DFT results

* monoclinic AlAs5B4InSb in Cm, monoclinic: DFT-HSE06 (remark: doubtful: it includes the strain energy of another functional's geometry) E_mix (ref. Al2B4SbAs5 and In2B4SbAs5, both Cm) 16.40 meV atom⁻¹